Formula; Space group; Functional; First-neighbor distance r(Pd–Al) [angstrom]; First-neighbor distance r(Zr–Pd) [angstrom]
Zr6Pd16Al7; Fm-3m, cubic; DFT (r2SCAN); 2.51; 2.87